Computed values

tantalum(IV) sulfide (TaS2), neutral vacancy on the Ta sublattice (VTa) in a sheet, 36 atoms/cell
functional: DFT (PBEsol)
work function: 6.03 eV

Ta2W2Mo in Cm, (010) slab, film thickness 6.7 Å
functional: LDA+SOC
work function: 4.97 eV